First-principles data

formula & symmetry & theory & remark & volume per atom [Å³ per atom] \\
\hline
Sr2RuInO6 & #225 & SevenNet-0 (machine-learned potential) & not the ground state & 14 \\